1. FeRh2Pt (I-4m2): r2SCAN meta-GGA mean Bader charge (Fe) 0.84 e, mean Bader charge (Rh) -0.12 e, mean Bader charge (Pt) -0.60 e
2. Nb3Al3N (Fd-3m): r2SCAN meta-GGA mean Bader charge (Nb) 0.75 e, mean Bader charge (Al) -0.18 e, mean Bader charge (N) -1.71 e
3. CaY2Cu2AgIn3 (Amm2): r2SCAN meta-GGA mean Bader charge (Ca) 1.35 e, mean Bader charge (Y) 1.61 e, mean Bader charge (Cu) -1.12 e, mean Bader charge (Ag) -0.88 e, mean Bader charge (In) -0.48 e
4. SrCoRhGe2 (I-4m2): r2SCAN meta-GGA mean Bader charge (Sr) 1.39 e, mean Bader charge (Co) -0.10 e, mean Bader charge (Rh) -0.72 e, mean Bader charge (Ge) -0.29 e
5. GdPd2Ge2 (I4/mmm): r2SCAN meta-GGA mean Bader charge (Gd) 1.66 e, mean Bader charge (Pd) -0.61 e, mean Bader charge (Ge) -0.22 e
6. NiPt2Au (P4mm): r2SCAN meta-GGA mean Bader charge (Ni) 0.45 e, mean Bader charge (Pt) -0.15 e, mean Bader charge (Au) -0.16 e
7. Cs4BaNp3O12 (Im-3m): r²SCAN+U mean Bader charge (Cs) 0.85 e, mean Bader charge (Ba) 1.64 e, mean Bader charge (Np) 2.82 e, mean Bader charge (O) -1.12 e
8. Ag2CdBr2Cl2 (Pmn2_1): r²SCAN+rVV10 mean Bader charge (Ag) 0.52 e, mean Bader charge (Cd) 1.09 e, mean Bader charge (Br) -0.48 e, mean Bader charge (Cl) -0.58 e